With G0W0@r2SCAN, we obtain for Hf₄CN₃ in P3m1 (start: r²SCAN) a τ_e at 2 eV (G₀W₀) of 10.3 fs, an inelastic mean free path of electrons at 2 eV from one-shot GW of 5.2 nm, a G0W0 quasiparticle lifetime of holes 2 eV below the Fermi level of 10.9 fs, a hole IMFP at 2 eV (G0W0) of 4.2 nm and an inelastic mean free path of electrons at 5 eV from one-shot GW of 1.2 nm.